In-Ga-Zn oxide (amorphous, 4:1:1 metal atomic ratio), O atom (bonded to 2 Ga and 1 Zn; 4.00 Å from the defect) at an O vacancy (charge +2; the missing O was bonded to 2 In, 1 Ga and 1 Zn; nearest metals Zn at 2.2 Å, Ga at 2.3 Å, In at 2.5 Å, In at 2.5 Å and Ga at 3.2 Å); HSE06 on r²SCAN geometries (remark: such values missed their lab check; a learned potential made the glass; includes a lasting rearrangement of the glass); ¹⁷O NMR quadrupolar coupling parameter C_Q: 5.22 MHz
In-Ga-Zn oxide (amorphous, 1:1:2 metal atomic ratio), O atom (bonded to 1 In, 1 Ga and 2 Zn; 3.25 Å from the defect) at an O vacancy (charge 0; the missing O was bonded to 2 In and 2 Zn; nearest metals Zn at 1.6 Å, In at 1.9 Å, In at 2.4 Å, Zn at 2.6 Å and Ga at 3.3 Å); DFT (r2SCAN) (remark: such values missed their lab check; a learned potential made the glass); ¹⁷O NMR quadrupolar coupling parameter C_Q: 2.00 MHz; EFG asymmetry parameter η: 0.79
gas-phase oxygen transfer Rh(C2H4)2(acac) + N2O → RhO(C2H4)2(acac) + N2, acac: acetylacetonate; ωB97M-V//ωB97X-D3(BJ) (remark: this method missed its lab check on activation energies; a far lower saddle may exist); ΔH‡(298 K) relative to separated reactants on the triplet surface: 173.1 kJ mol⁻¹
Rh atom dissolved interstitially in amorphous As2Se3, charge state 0, averaged over cells; DD-PBE0 on r²SCAN geometries (remark: not checked against measurements; a learned potential made the glass; a lower path may be missing; the guest binds to a flaw of the glass in some cells); barrier to diffuse 10 Å from its lowest-energy site: 1.85 eV
ferroelectric Pca2_1 HfO2(001) film sandwiched between Mo(110) electrodes under short-circuit conditions, 8 cation planes thick, bcc Mo strained to fit the film, abrupt single-domain model, polarization counted from cubic fluorite, polarized from bottom to top, with one O moved from the film's outermost layer into the electrode at the bottom interface, one per 79 Å², neutral cell, planes counted from the interface that the polarization points away from; r²SCAN+rVV10 (remark: not checked against measurements); N(E_F) in cation plane 1: 0.11 per eV per cation; N(E_F) in cation plane 2: 0.0069 per eV per cation; N(E_F) in cation plane 3: 0.00039 per eV per cation; N(E_F) in cation plane 4: 2.7e-05 per eV per cation; N(E_F) in cation plane 5: 4.8e-05 per eV per cation; N(E_F) in cation plane 6: 0.00063 per eV per cation
N_O near the a-HfO2/a-InGa3Zn2O8 interface, z = 1.1 Å into a-HfO2 (z = 0 at interface 1), bonding neighbors: 3 Hf; hybrid DFT (HSE06) (remark: one site in one model; includes a wider rearrangement of the stack; not converged with the cell's size; this method missed its lab check); thermodynamic transition level ε(+5/+4) relative to the valence band maximum of amorphous InGa3Zn2O8: 2.11 eV; energy from the +5/+4 transition level up to the amorphous InGa3Zn2O8 CBM: 0.75 eV; thermodynamic transition level ε(+5/+4) relative to the valence band maximum of amorphous HfO2: 1.56 eV; energy from the +5/+4 transition level up to the amorphous HfO2 CBM: 4.00 eV; thermodynamic transition level ε(+4/-1) relative to the valence band maximum of amorphous InGa3Zn2O8: 2.51 eV; energy from the +4/-1 transition level up to the amorphous InGa3Zn2O8 CBM: 0.35 eV
pristine Mo(110), band of the scissor of CH2 bonded to C and Zn (one mode per cell) at the reacting site after the step ZnEt2 → ZnEt* + Et*, lateral cell size 1.1 nm²; DFT-PBEsol (remark: not checked against measurements; the product may have lower forms); per-cell infrared absorption intensity for light polarized normal to the surface: 0.5 km/mol
As at the coincidence interface of Mo(001) with TiN(001), one solute atom per 0.79 nm², matched at 8:9 surface cells, rotated by 45°, TiN strained by -0.7% and -0.7%; RPBE (remark: not checked against measurements; an idealized interface, with no sites tried inside the TiN); lowest segregation energy, referenced to a substitutional site in bulk Mo (negative values favour segregation): -1.97 eV